Computed values

Formula  Case  Theory  Remark  Result
methyl-terminated amorphous SiO2 with residual OH (2.8 Si-CH3 and 1.4 OH per nm²), a model of SiOCH  reaction O-H* + Ti(NMe2)4 → O-Ti(NMe2)3* + HNMe2 (Ti(NMe2)4 = tetrakis(dimethylamido)titanium), 1.45 nm² cell  optB88-vdW//r²SCAN+rVV10  not checked against measurements; one patch of a glass that a learned potential made; the slab may have a lower form  reaction energy before product desorption, relative to the separated reactants -2.01 eV; net reaction energy with reactants and products at infinite separation -1.57 eV; energy required to desorb the gaseous product 0.44 eV
bare Ru(0001)  reaction [C2H5O]* + Ru(tmm)(CO)3 → [C2H5O]Ru(tmm)(CO)2* + CO (Ru(tmm)(CO)3 = tricarbonyl(trimethylenemethane)ruthenium) at a full inhibitor layer of ethanol (bound by EtOH → C2H5O* + ½ H2; 5.7 per nm²), less one molecule per cell,, 1.57 nm² cell  rev-vdW-DF2//r²SCAN+rVV10  not checked against measurements; the top may be a constrained point on the way into the layer  ΔE‡ relative to the separated reactants 0.20 eV
surface reaction SiIOH_ads → OH_ads + SiI_ads on tetragonal MoSi2(112), Si termination  -  optB88-vdW//rev-vdW-DF2  not checked against measurements; the surface itself rearranges  reaction energy at infinite separation of the adsorbed species -0.16 eV
(100) surface of antipolar orthorhombic (Pbca) HfO2  long axis a, with water at a chemical potential of -1.0 eV from a free molecule's energy at 0 K, lowest termination found  r²SCAN+rVV10  not checked against measurements  water coverage 7.6 H2O per nm²